PBEsol run on 2D NbOCl2 (monolayer, NbOI2 prototype), +1% equibiaxial strain, relaxation seeded with a polar structure (remark: not checked against measurements) finished: 2D stress along the metal-oxygen chain axis (positive if tensile) = 1.08 N/m, 2D stress along the halogen-bridged axis (positive if tensile) = 0.72 N/m